crystal & symmetry & measured & method & result \\
\hline
Br₂Cs₂F₄Te & I4/mmm, No. 139 & - & HSE06 & computed min. direct gap 3.23 eV; computed E_g^SOC 3.15 eV; computed smallest direct gap including spin–orbit coupling (SOC) 3.15 eV \\
Ca₂K₃S₆U & C2/m, No. 12 & - & HSE06 & computed min. direct gap 3.02 eV \\
Tl2MnCrF6 & I4/mmm & - & HSE06 & computed min. direct gap 2.68 eV; computed E_g^SOC 2.40 eV \\
GaInO₇Zn₄ & P6₃/mmc, No. 194 & GaInO7Zn4 (amorphous): optical gap = 2.85 eV (298 K, nominal target composition, film Zn content differs, Tauc plot) & HSE06 & computed min. direct gap 2.79 eV; computed E_g^SOC 2.77 eV \\
Mg₂N₄NbSc & P2/m, No. 10 & - & HSE06 & computed min. direct gap 1.09 eV; computed E_g^SOC 1.09 eV \\
C₂₂H₁₂N₆NiS₄ & P-1, No. 2 & - & r2SCAN+rVV10 & computed min. direct gap 0.14 eV \\
C₁₆H₁₁F₃N₂O₃ & P-1, No. 2 & - & HSE06 & computed min. direct gap 3.35 eV; computed E_g^SOC 3.35 eV \\
FeO₁₂P₃Sr₂ & C2/c, No. 15 & - & HSE06 & computed min. direct gap 2.00 eV \\
CdSnBr4 & C2/m & - & HSE06 & computed min. direct gap 3.42 eV; computed E_g^SOC 2.93 eV; computed smallest direct gap including spin–orbit coupling (SOC) 3.35 eV \\
ordered Mg₀.₈Zn₀.₂Se & R3m, No. 160 & - & HSE06 & computed min. direct gap 3.05 eV; computed E_g^SOC 2.92 eV; computed smallest direct gap including spin–orbit coupling (SOC) 2.92 eV \\
BaO₃Sn₂ & Pnn2, No. 34 & - & HSE06 & computed min. direct gap 2.03 eV; computed E_g^SOC 1.24 eV; computed smallest direct gap including spin–orbit coupling (SOC) 2.02 eV \\
CrO₈VY₂ & F222, No. 22 & - & HSE06 & computed min. direct gap 2.47 eV \\
CoK₆Se₄ & P6₃mc, No. 186 & - & HSE06 & computed min. direct gap 2.67 eV \\
F₇In₃Np & Cm, No. 8 & - & r2SCAN & computed min. direct gap 1.49 eV; computed E_g^SOC 1.47 eV \\
Ba2Ce(CO3)3F & P21/m & - & HSE06 & computed min. direct gap 4.75 eV \\
C₁₅H₁₂F₂O₂ & P-1, No. 2 & - & r2SCAN+rVV10 & computed min. direct gap 3.23 eV \\